Task: estimate the r2SCAN+rVV10 result for the short-circuited Rh/o-Hf0.5Zr0.5O2/Rh heterostructure (polar Pca2_1 phase, all layers (111)-oriented) (6 cation planes thick, ordered alloy, fcc Rh strained to fit the film, abrupt single-domain model, polarization counted from cubic fluorite, with 1/2 O removed and 1/2 N added for each outermost cation at its top interface, polarized toward the top interface, planes counted from the interface that the polarization points away from) (remark: not checked against measurements).
Answer: out-of-plane polar off-centering of cations relative to anions in cation plane 1 0.12 angstrom, out-of-plane polar off-centering of cations relative to anions in cation plane 2 0.16 angstrom, out-of-plane polar off-centering of cations relative to anions in cation plane 3 0.16 angstrom, out-of-plane polar off-centering of cations relative to anions in cation plane 4 0.16 angstrom and out-of-plane polar off-centering of cations relative to anions in cation plane 5 0.16 angstrom

Q: What does r2SCAN+rVV10 give for a shorted capacitor of polar (Pca21) HfO2 (001) between W(110) electrodes (8 cation planes thick, bcc W strained to fit the film, abrupt single-domain model, polarization counted from cubic fluorite, with 1 O added for each outermost cation at its top interface, polarized away from the top interface, planes counted from the interface that the polarization points away from) (remark: not checked against measurements)?
A: The out-of-plane polar off-centering of cations relative to anions in cation plane 1 is 0.32 angstrom, the out-of-plane polar off-centering of cations relative to anions in cation plane 2 is 0.28 angstrom, the out-of-plane polar off-centering of cations relative to anions in cation plane 3 is 0.29 angstrom, the out-of-plane polar off-centering of cations relative to anions in cation plane 4 is 0.30 angstrom, the out-of-plane polar off-centering of cations relative to anions in cation plane 5 is 0.30 angstrom and the out-of-plane polar off-centering of cations relative to anions in cation plane 6 is 0.30 angstrom.

Q: What does r2SCAN+rVV10 give for a shorted capacitor of wurtzite Al0.86B0.14N (0001) between N-ended TaN(111) electrodes (8 cation planes thick, ordered alloy with zigzag chains of the rarer cation, rock-salt TaN strained to fit the film, single domain, planes counted from the interface that the polarization points away from) (remark: not checked against measurements; an electrode reconstructed; an interface reacted)?
A: The out-of-plane polar off-centering of cations relative to anions in cation plane 1 is 0.60 angstrom, the out-of-plane polar off-centering of cations relative to anions in cation plane 2 is 0.56 angstrom, the out-of-plane polar off-centering of cations relative to anions in cation plane 3 is 0.57 angstrom, the out-of-plane polar off-centering of cations relative to anions in cation plane 4 is 0.57 angstrom, the out-of-plane polar off-centering of cations relative to anions in cation plane 5 is 0.57 angstrom and the out-of-plane polar off-centering of cations relative to anions in cation plane 6 is 0.57 angstrom.